{"formula": "In2F3 (010)", "sg": "C2/m", "case": "6.5 Å thick", "xc": "r2SCAN", "mean nearest-neighbour distance [Å]": 2.177, "film thickness measured between the outermost atomic centers [Å]": 4.782, "minimum distance between any two atoms [Å]": 2.112}
{"formula": "SrTl3 (111)", "sg": "Pm-3m", "case": "8.4 Å thick", "xc": "r2SCAN", "mean nearest-neighbour distance [Å]": 3.401, "film thickness measured between the outermost atomic centers [Å]": 5.784, "minimum distance between any two atoms [Å]": 3.333}
{"formula": "SnS2 (110)", "sg": "I-42d", "case": "6.1 Å thick", "xc": "HSE06", "mean nearest-neighbour distance [Å]": 2.423, "film thickness measured between the outermost atomic centers [Å]": 3.524, "minimum distance between any two atoms [Å]": 2.373}
{"formula": "KFeAs (100)", "sg": "P4/nmm", "case": "3.8 Å thick", "xc": "PBEsol", "mean nearest-neighbour distance [Å]": 2.573, "film thickness measured between the outermost atomic centers [Å]": 3.194, "minimum distance between any two atoms [Å]": 2.307}
{"formula": "TaPd3", "case": "(10-10)-oriented slab, ~14 Å thick ({10-10} of the parent hexagonal lattice), outermost Pd replaced by Au", "xc": "PBEsol", "mean nearest-neighbour distance [Å]": 2.714, "distance between the outermost atomic planes [Å]": 12.79, "substituent–host nearest-neighbor distance in the film [Å]": 2.763}
{"formula": "Ba4PBiO (100)", "sg": "I4mm", "case": "5.1 Å thick", "xc": "r2SCAN", "mean nearest-neighbour distance [Å]": 2.819, "film thickness measured between the outermost atomic centers [Å]": 4.849, "minimum distance between any two atoms [Å]": 2.488}
{"formula": "BaAuZn2Si (100)", "sg": "I4mm", "case": "8.8 Å thick", "xc": "r2SCAN", "mean nearest-neighbour distance [Å]": 2.694, "film thickness measured between the outermost atomic centers [Å]": 6.950, "minimum distance between any two atoms [Å]": 2.419}
{"formula": "CoPtSe4", "sg": "P2/m", "case": "isolated sheet, 2 layers thick", "xc": "r2SCAN+rVV10", "mean nearest-neighbour distance [Å]": 2.390, "distance between the outermost atomic planes [Å]": 7.689, "mean layer spacing [Å]": 5.067}
{"formula": "TiPd4Al3 (11-20)", "sg": "R-3m", "case": "6.5 Å thick", "xc": "r2SCAN", "mean nearest-neighbour distance [Å]": 2.595, "film thickness measured between the outermost atomic centers [Å]": 4.515, "minimum distance between any two atoms [Å]": 2.533}
{"formula": "Ta2W4Mo (010)", "sg": "Cm", "case": "9.0 Å thick", "xc": "r2SCAN", "mean nearest-neighbour distance [Å]": 2.682, "film thickness measured between the outermost atomic centers [Å]": 6.835, "minimum distance between any two atoms [Å]": 2.651}
{"formula": "TlCdInBr6", "case": "(11-20)-oriented slab, thickness ~10 Å, I replacing the outermost Br atoms", "xc": "PBEsol", "mean nearest-neighbour distance [Å]": 2.730, "distance between the outermost atomic planes [Å]": 10.99, "substituent–host nearest-neighbor distance in the film [Å]": 2.739}
{"formula": "Pd2Ni (100)", "sg": "C2/m", "case": "9.8 Å thick", "xc": "PBEsol", "mean nearest-neighbour distance [Å]": 2.490, "film thickness measured between the outermost atomic centers [Å]": 9.046, "minimum distance between any two atoms [Å]": 2.417}